{"compound": "AlSb", "space_group": "F-43m", "system": "+0.8% uniaxial strain along [110]", "method": "PBE", "ΔE vs. the undeformed cell [meV atom⁻¹]": 0.389, "uniaxial stress σ (positive in tension) [GPa]": 0.602}
{"compound": "Cd₂SeTe", "space_group": "P3m1", "system": "-0.5% biaxial strain in the (11-20) plane", "method": "LDA", "ΔE vs. the undeformed cell [meV atom⁻¹]": 0.405, "average in-plane stress (σxx + σyy)/2 (tensile > 0) [GPa]": -0.348}